Computed values

NaLiRaSnSe4 in I-4, No. 82
functional: HSE
lattice parameter a: 7.373 Å
cell length c: 8.651 Å
crystallographic density D_x: 4.877 g cm⁻³
average nearest-neighbour interatomic distance: 2.703 Å